## RaCa4Te5 (radium calcium telluride) (C2/m, #12)
r2SCAN+rVV10 results
average electron effective mass: 0.38 m_0

## Sb2Se (P1)
r2SCAN+rVV10 results
average electron effective mass: 0.27 m_0

## CoMnTeO6 (P4_2nm, #102)
r2SCAN+U results
average electron effective mass: 0.59 m_0

## Tl3Bi3PaSe8 (thallium bismuth protactinium selenide) (R-3m, #166)
r2SCAN+rVV10 results
average electron effective mass: 0.43 m_0

## SrBiF5 (strontium bismuth fluoride) (C2/c, #15)
DFT (r2SCAN) results
average electron effective mass: 1.40 m_0

## Ag2CoBr4 (silver cobalt bromide) (I-42m, #121)
r2SCAN+U+rVV10 results
average electron effective mass: 0.57 m_0

## K3Tl(SO4)2 (P-3m1, #164)
DFT (r2SCAN) results
average electron effective mass: 1.50 m_0

## Bi3O2S3 (I4/mmm, #139)
r2SCAN+rVV10 results
average electron effective mass: 0.24 m_0

## C9H8O (P21/c)
r2SCAN+rVV10 results
average electron effective mass: 6.70 m_0

## MgGaF5 (magnesium gallium fluoride) (P2_12_12_1, #19)
DFT (r2SCAN) results
average electron effective mass: 0.59 m_0

## K2NaAgSe2 (potassium sodium silver selenide) (Ibam, #72)
r2SCAN+rVV10 results
average electron effective mass: 0.25 m_0

## BaAlBrCl4 (C2/m)
r2SCAN+rVV10 results
average electron effective mass: 0.54 m_0

## VP2O7 (P2_1/c, #14)
r2SCAN+U results
average electron effective mass: 34.00 m_0

## Sr2PtO3 (Immm)
DFT (r2SCAN) results
average electron effective mass: 0.42 m_0

## SnIrTe (tin iridium telluride) (P2_1, #4)
DFT (r2SCAN) results
average electron effective mass: 1.30 m_0

## C16H13ClO3 (P-1, #2)
r2SCAN+rVV10 results
average electron effective mass: 11.00 m_0